Computed values

- surface-hydroxylated m-HfO$_2$($\bar{1}$11) (2.3 OH_t and 2.3 OH_br per nm²), surface O atom (bonded to 2 Hf, and to C of the adsorbate; 0.7 Å below the adsorbate-free surface's top heavy atom) beside intact adsorbed W(CO)6, coverage 0.76 per nm²: PBEsol ΔSCF on r2SCAN+rVV10 geometries (remark: its lab check passed, but had no case like this; a bond of the surface opens) O 1s binding energy (referenced to the vacuum level of the adsorbate-free surface, calibrated to one measured line) 536.79 eV, oxygen 1s core-electron binding energy shift (ΔCEBE) from the same level in the substrate 1.44 eV
- (101)-oriented α-cristobalite SiO$_2$ with a single-silanol surface concentration of 4.9 × 10¹⁴ cm⁻², surface O atom (bonded to H and Si, and to Hf of the adsorbate; level with the adsorbate-free surface's top heavy atom) beside intact adsorbed Hf(OiPr)4, coverage 0.61 per nm²: PBEsol ΔSCF on r2SCAN+rVV10 geometries (remark: its lab check passed, but had no case like this; at best metastable, as a reacted form is lower) O 1s binding energy (referenced to the vacuum level of the adsorbate-free surface, calibrated to one measured line) 538.73 eV, oxygen 1s core-electron binding energy shift (ΔCEBE) from the same level in the substrate 0.79 eV
- clean α-Al$_2$O$_3$(0001), O atom (bonded to C and Si, and to Al of the surface) of intact adsorbed SiMe3(OMe), coverage 0.73 per nm²: r2SCAN ΔSCF on r2SCAN+rVV10 geometries (remark: its lab check passed, but had no case like this; at best metastable, as a reacted form is lower) O 1s binding energy (referenced to the vacuum level of the adsorbate-free surface, calibrated to one measured line) 538.87 eV, oxygen 1s core-electron binding energy shift (ΔCEBE) from the same level in the substrate 3.53 eV, initial-state contribution to the O 1s core-level shift relative to the substrate peak 2.92 eV, O 1s final-state shift vs. the substrate line 0.61 eV
- Ir(111), with a quarter layer of O in fcc hollows (2×2), surface O atom (bonded to 3 Ir, and to Al of the adsorbate; 0.1 Å above the adsorbate-free surface's top heavy atom) beside intact adsorbed AlMe2Cl, coverage 0.98 per nm²: PBEsol ΔSCF on r2SCAN+rVV10 geometries (remark: its lab check passed, but had no case like this; at best metastable, as a reacted form is lower) oxygen 1s electron binding energy below the Fermi level after calibration against a single experimental peak 530.80 eV
- hydroxylated monoclinic ZrO$_2$(001) surface (7.5 bridging OH/nm²), surface O atom (bonded to 4 Zr; 2.6 Å below the surface's top heavy atom; one of 8 alike): HSE06 ΔSCF on r2SCAN+rVV10 geometries (remark: its lab check passed, but had no case like this) binding energy E$_b$ of the oxygen 1s level with respect to the vacuum level on a scale anchored to one measured peak 535.49 eV, oxygen 1s core-electron binding energy shift (ΔCEBE) from the same level in the substrate 0.44 eV
- clean a-InGaZnO$_4$ slab, surface O atom (bonded to Ga, and to Ti of the adsorbate; 0.3 Å above the adsorbate-free surface's top heavy atom) beside reacted Ti(NMe2)4 (split into C6H18N3Ti (on O and Zn) and C2H6N (on Ga)), coverage 0.86 per nm²: PBEsol ΔSCF on r2SCAN+rVV10 geometries (remark: its lab check passed, but had no case like this; one small patch, and a learned potential made the glass; other products may be lower) O 1s binding energy (referenced to the vacuum level of the adsorbate-free surface, calibrated to one measured line) 536.79 eV, oxygen 1s core-electron binding energy shift (ΔCEBE) from the same level in the substrate 0.71 eV
- hydroxylated anatase TiO$_2$(001) surface (4.7 terminal OH/nm²), surface O atom (bonded to 3 Ti; 3.5 Å below the surface's top heavy atom): PBEsol ΔSCF on r2SCAN+rVV10 geometries (remark: the real surface's full reconstruction is left out) binding energy E$_b$ of the oxygen 1s level with respect to the vacuum level on a scale anchored to one measured peak 535.67 eV
- half-monolayer (2×1) phase of O in triply coordinated sites on Mo(110), surface O atom (bonded to 3 Mo, and to Ti of the adsorbate; 0.1 Å above the adsorbate-free surface's top heavy atom; one of 2 alike) beside intact adsorbed TiCl4, coverage 0.89 per nm²: RPBE ΔSCF on r2SCAN+rVV10 geometries (remark: its lab check passed, but had no case like this; partly dissociated, with a bond stretched by over 18%; at best metastable, as a reacted form is lower) oxygen 1s electron binding energy below the Fermi level after calibration against a single experimental peak 530.65 eV
- bare Ru(0001), O atom (in OH; bonded to H, and to 3 Ru of the surface) of reacted MeSO3H (split into CH3O2S (on Ru) and OH (on Ru)), coverage 0.99 per nm²: RPBE ΔSCF on r2SCAN+rVV10 geometries (remark: its lab check passed, but had no case like this; other products may be lower) oxygen 1s electron binding energy below the Fermi level after calibration against a single experimental peak 531.41 eV
- hydroxylated wurtzite ZnO(0001) (5.6 bridging OH/nm²), surface O atom (bonded to H and Zn, and to Hf of the adsorbate; donating an H bond to O; 0.5 Å above the adsorbate-free surface's top heavy atom) beside the adsorbed product of the step O-H* + Hf(NMe2)4 → O-Hf(NMe2)3* + HNMe2, coverage 0.92 per nm²: HSE06 ΔSCF on r2SCAN+rVV10 geometries (remark: its lab check passed, but had no case like this; the slab has an unscreened polarization field; the slab's own field lowers the top's lines by roughly 0.2 eV against the substrate's; the product may have lower forms) O 1s binding energy (referenced to the vacuum level of the adsorbate-free surface, calibrated to one measured line) 534.25 eV, oxygen 1s core-electron binding energy shift (ΔCEBE) from the same level in the substrate 1.14 eV
- amorphous Al$_2$O$_3$ film with Mo(110) top and bottom electrodes and 6.2 × 10¹⁴ cm⁻² of extra oxygen, O atom (bonded to 1 Si at 1.64 Å and 2 Al at 1.82 to 1.95 Å; bonded to the added Si; 3.9 Å into the amorphous Al2O3 from the electrode's outer plane) at Si on Al's site (2.9 Å into the amorphous Al2O3 from the electrode's outer plane) in a stack: PBEsol ΔSCF on r2SCAN geometries (remark: atoms' shifts narrowly missed their lab check; one small model of the interface; the stack has a lower, rebuilt form; includes a wider rearrangement of the stack; the oxide's binding energies are probably too high) O 1s CEBE (zero at E$_F$, scale calibrated to one measured line) 533.53 eV
- GeO2 on Ge(001), mean line of the regular O atoms inside the amorphous GeO2 in a stack: PBEsol ΔSCF on HSE06 geometries (remark: one small model of the interface) O 1s BE (vs. Ge VBM, calibrated to one measured peak) 531.73 eV
- gaseous dimanganese decacarbonyl (Mn2(CO)10), O atom (bonded to C; one of 10 alike), isolated molecule: PBEsol ΔSCF on r2SCAN+rVV10 geometries (remark: its lab check passed, but lacked some of these elements) binding energy E$_b$ of the oxygen 1s level with respect to the vacuum level on a scale anchored to one measured peak 539.86 eV, O 1s chemical shift referenced to the oxygen atom bonded to 2 H in the free H$_2$O molecule -0.04 eV
- OH-covered β-Ga$_2$O$_3$(010) (terminal hydroxyl density 5.8 nm⁻², bridging hydroxyl density 5.8 nm⁻²), surface O atom (bonded to 3 Ga; 1.9 Å below the surface's top heavy atom; one of 4 alike): r2SCAN ΔSCF on r2SCAN+rVV10 geometries (remark: its lab check passed, but had no case like this) binding energy E$_b$ of the oxygen 1s level with respect to the vacuum level on a scale anchored to one measured peak 535.66 eV, oxygen 1s core-electron binding energy shift (ΔCEBE) from the same level in the substrate -0.08 eV, initial-state contribution to the O 1s core-level shift relative to the substrate peak -0.22 eV, O 1s final-state shift vs. the substrate line 0.14 eV
- pristine AlN (10$\bar{1}$0) facet, O atom (in OH; bonded to H, and to Al of the surface) of reacted H2O (split into OH (on Al) and H (on N)), coverage 1.08 per nm²: r2SCAN ΔSCF on r2SCAN+rVV10 geometries (remark: its lab check passed, but had no case like this; other products may be lower) O 1s binding energy (referenced to the vacuum level of the adsorbate-free surface, calibrated to one measured line) 535.62 eV
- gaseous ethylene glycol, O atom (bonded to H and C; O-C 1.43 Å), isolated molecule: r2SCAN ΔSCF on r2SCAN+rVV10 geometries binding energy E$_b$ of the oxygen 1s level with respect to the vacuum level on a scale anchored to one measured peak 539.17 eV, O 1s chemical shift referenced to the oxygen atom bonded to 2 H in the free H$_2$O molecule -0.73 eV, initial-state component of the O 1s binding energy shift with respect to O coordinated by 2 H atoms in gaseous H$_2$O 0.27 eV, final-state contribution to the O 1s core-level shift relative to O bonded to 2 H in gas-phase H$_2$O -1.00 eV
- (111) facet of MgO, hydroxylated to 13.1 bridging OH per nm², surface O atom (bonded to 3 Mg, and to Hf of the adsorbate; 0.1 Å above the adsorbate-free surface's top heavy atom) beside the adsorbed product of the step O-H* + Hf(NMe2)4 → O-Hf(NMe2)3* + HNMe2, coverage 1.09 per nm²: r2SCAN ΔSCF on r2SCAN+rVV10 geometries (remark: its lab check passed, but had no case like this; the product may have lower forms) O 1s binding energy (referenced to the vacuum level of the adsorbate-free surface, calibrated to one measured line) 531.90 eV, oxygen 1s core-electron binding energy shift (ΔCEBE) from the same level in the substrate -0.33 eV, initial-state contribution to the O 1s core-level shift relative to the substrate peak 0.06 eV, O 1s final-state shift vs. the substrate line -0.39 eV
- pristine RuAl (110) facet, O atom (bonded to C, and to Ru of the surface; one of 4 alike) of intact adsorbed Cr(CO)6, coverage 1.00 per nm²: RPBE ΔSCF on r2SCAN+rVV10 geometries (remark: its lab check passed, but had no case like this; at best metastable, as a reacted form is lower) oxygen 1s electron binding energy below the Fermi level after calibration against a single experimental peak 530.89 eV